First-principles data

formula; space group; case; method; remark; formation enthalpy [eV]
CuNiZr4; P4/mcc, No. 124; point defect Va_Zr⁰, 24-atom cell, chemical potentials of the pure elements; LDA; doubtful: it includes the strain energy of another functional's geometry; 3.11